Calculations on a surface Mo atom (bonded to 10 Mo, and to Cl and Ta of the adsorbate; level with the adsorbate-free surface's top heavy atom; one of 2 alike) beside intact adsorbed TaCl5 on pristine Mo(110) (surface coverage 0.89 nm⁻²) with r2SCAN ΔSCF on r2SCAN+rVV10 geometries (remark: its lab check passed, but had no case like this; at best metastable, as a reacted form is lower) yield a Mo 3d5/2 BE (vs. EF, one-point calibration to experiment) of 227.52 eV, a Mo 3d5/2 chemical shift referenced to the substrate's own Mo 3d5/2 line of -0.37 eV, a Mo 3d5/2 XPS shift due to initial-state effects, measured from the substrate's own peak of -0.33 eV and a final-state (screening) contribution to the Mo 3d5/2 binding energy shift from the substrate line of -0.04 eV.